First-principles data

We ran HSE06 on r2SCAN geometries on a Ga atom (bonded to 4 O; 3.69 Å from the defect) at an O vacancy holding two H (charge 0; as two H on metals; the missing O was bonded to 1 In and 3 Ga; nearest metals Ga at 2.1 Å, Ga at 2.1 Å, In at 2.3 Å, Ga at 2.8 Å and In at 3.5 Å) in amorphous In-Ga oxide (In:Ga = 1:5) (remark: such values missed their lab check; a learned potential made the glass) and found that its C_Q (e²qQ/h) of ⁷¹Ga is 32.1 MHz.
We ran HSE06 on r2SCAN geometries on a Ga atom (bonded to 5 O at 1.87 to 2.19 Å) in a-InGaZnO (In:Ga:Zn = 2:1:3) (defect-free, quenched sample 2) (remark: such values missed their lab check; a learned potential made the glass; the sign means little, as η is near 1) and found that its C_Q (e²qQ/h) of ⁷¹Ga is -17.4 MHz.
When a Ga atom (neighbours O at 1.83, 1.86, 1.87 and 1.89 Å; nearest metal Ga at 3.09 Å; 2.32 Å from the defect) at interstitial H (charge +1; as a hydroxyl; nearest metals Ga at 2.3 Å, Zn at 2.4 Å, Ga at 3.3 Å, Zn at 3.3 Å and Zn at 3.4 Å) in a-InGaZnO (In:Ga:Zn = 1:3:2) is calculated with LAK on r2SCAN geometries (remark: such values missed their lab check; a learned potential made the glass; the sign means little, as η is near 1), the C_Q (e²qQ/h) of ⁷¹Ga is -14.1 MHz and the electric field gradient asymmetry parameter is 0.96.
When a Ga atom (bonded to 5 O; to 4 O without the defect; 3.53 Å from the defect) at interstitial H (charge -1; as H on metal; nearest metals Ga at 1.5 Å, Ga at 2.7 Å, Ga at 2.9 Å, Ga at 3.1 Å and Ga at 3.4 Å) in Ga2O3 (amorphous) is calculated with r²SCAN (remark: such values missed their lab check; a learned potential made the glass; usually not the lowest form at this charge), the C_Q (e²qQ/h) of ⁷¹Ga is -13.7 MHz and the electric field gradient asymmetry parameter is 0.42.
We ran LAK on r2SCAN geometries on a Ga atom (bonded to 4 O at 1.81 to 1.86 Å) (the higher in coupling of 2 such) in amorphous In-Ga oxide (In:Ga = 1:1) (defect-free, quenched sample 2) (remark: such values missed their lab check; a learned potential made the glass) and found that its C_Q (e²qQ/h) of ⁷¹Ga is 11.1 MHz.
When a Ga atom (neighbours O at 1.85, 1.87, 1.94, 1.98 and 1.98 Å; nearest metal Ga at 2.81 Å; 2.54 Å from the defect) at interstitial H (charge +1; as a hydroxyl; nearest metals Ga at 2.3 Å, Ga at 2.5 Å, Zn at 2.7 Å, Ga at 3.3 Å and In at 3.3 Å) in a-InGaZnO (In:Ga:Zn = 2:1:2) is calculated with r²SCAN (remark: such values missed their lab check; a learned potential made the glass; includes a lasting rearrangement of the glass), the C_Q (e²qQ/h) of ⁷¹Ga is -9.5 MHz and the electric field gradient asymmetry parameter is 0.74.
When a Ga atom (with a share of the trapped electrons; neighbours O at 1.88, 1.92 and 2.06 Å; nearest metal Ga at 2.61 Å; 1.63 Å from the defect) at an O vacancy (charge 0; the missing O was bonded to 3 Ga; nearest metals Ga at 1.6 Å, Ga at 1.8 Å, Ga at 2.4 Å, Zn at 2.7 Å and Ga at 3.5 Å) in a-InGaZnO (In:Ga:Zn = 1:2:1) is calculated with r²SCAN (remark: such values missed their lab check; a learned potential made the glass), the C_Q (e²qQ/h) of ⁷¹Ga is 27.6 MHz and the electric field gradient asymmetry parameter is 0.84.
When a Ga atom (bonded to 4 O at 1.83 to 1.89 Å) (the lower in coupling of 2 such) in a-InGaZnO (In:Ga:Zn = 1:1:2) (defect-free, quenched sample 4) is calculated with LAK on r2SCAN geometries (remark: such values missed their lab check; a learned potential made the glass), the C_Q (e²qQ/h) of ⁷¹Ga is -13.3 MHz.
When a Ga atom (bonded to 4 O at 1.82 to 1.87 Å) in amorphous In-Ga-Zn oxide (In:Ga:Zn = 1:3:6) (defect-free, quenched sample 1) is calculated with HSE06 on r2SCAN geometries (remark: such values missed their lab check; a learned potential made the glass), the C_Q (e²qQ/h) of ⁷¹Ga is 24.8 MHz.
We ran LAK on r2SCAN geometries on a Ga atom (bonded to 4 O at 1.77 to 1.89 Å) in InGaZnO4 in a low-density amorphous state at 5.53 g/cm³ (defect-free, quenched sample 3) (remark: such values missed their lab check; a learned potential made the glass) and found that its C_Q (e²qQ/h) of ⁷¹Ga is -22.4 MHz.
When a Ga atom (bonded to 4 O; 3.01 Å from the defect) at interstitial H (charge -1; as H on metal; nearest metals Ga at 1.5 Å, Ga at 3.0 Å, In at 3.0 Å, Ga at 3.1 Å and Ga at 3.2 Å) in amorphous In-Ga oxide (In:Ga = 3:1) is calculated with r²SCAN (remark: such values missed their lab check; a learned potential made the glass; usually not the lowest form at this charge), the C_Q (e²qQ/h) of ⁷¹Ga is 22.8 MHz and the electric field gradient asymmetry parameter is 0.54.
We ran LAK on r2SCAN geometries on a Ga atom (bonded to 4 O; 3.52 Å from the defect) at interstitial H (charge -1; as a hydroxyl; nearest metals Ga at 2.3 Å, In at 2.6 Å, Ga at 2.7 Å, In at 3.0 Å and Ga at 3.5 Å) in a-In-Ga-O (cation ratio In:Ga = 2:1) (remark: such values missed their lab check; a learned potential made the glass; it may ionize in a larger cell; metals trap two of the electrons, and in HSE06 such forms are almost never as stable as charge +1; includes a lasting rearrangement of the glass) and found that its C_Q (e²qQ/h) of ⁷¹Ga is 32.1 MHz.
When a Ga atom (bonded to 4 O at 1.81 to 1.88 Å) in a-InGaZnO (In:Ga:Zn = 10:1:1) (defect-free, quenched sample 1) is calculated with r²SCAN (remark: such values missed their lab check; a learned potential made the glass; the sign means little, as η is near 1), the C_Q (e²qQ/h) of ⁷¹Ga is 15.0 MHz and the electric field gradient asymmetry parameter is 0.97.
We ran r²SCAN on a Ga atom (bonded to 5 O; to 4 O without the defect; 3.50 Å from the defect) at an O vacancy (charge 0; the missing O was bonded to 2 In and 2 Ga; nearest metals Ga at 1.8 Å, In at 1.8 Å, Ga at 2.2 Å, In at 2.8 Å and Ga at 3.5 Å) in a-In-Ga-O (cation ratio In:Ga = 1:2) (remark: such values missed their lab check; a learned potential made the glass; includes a lasting rearrangement of the glass) and found that its C_Q (e²qQ/h) of ⁷¹Ga is -18.8 MHz and its electric field gradient asymmetry parameter is 0.34.
We ran r²SCAN on a Ga atom (bonded to 5 O; 3.25 Å from the defect) at interstitial H (charge -1; as H on metal; nearest metals Ga at 1.6 Å, In at 1.9 Å, Ga at 2.7 Å, Zn at 3.1 Å and Ga at 3.2 Å) in a-InGaZnO (In:Ga:Zn = 2:2:1) (remark: such values missed their lab check; a learned potential made the glass; usually not the lowest form at this charge) and found that its C_Q (e²qQ/h) of ⁷¹Ga is -10.3 MHz and its electric field gradient asymmetry parameter is 0.17.
When a Ga atom (bonded to 4 O; 3.86 Å from the defect) at an O vacancy holding one H (charge -1; as H on metal; the missing O was bonded to 1 In and 3 Zn; nearest metals Zn at 1.6 Å, Zn at 1.8 Å, In at 2.0 Å, Zn at 2.1 Å and Zn at 3.5 Å) in a-InGaZnO (In:Ga:Zn = 1:1:4) is calculated with LAK on r2SCAN geometries (remark: such values missed their lab check; a learned potential made the glass; it may ionize in a larger cell; metals trap two of the electrons, and in HSE06 such forms are almost never as stable as charge +1), the C_Q (e²qQ/h) of ⁷¹Ga is -15.4 MHz.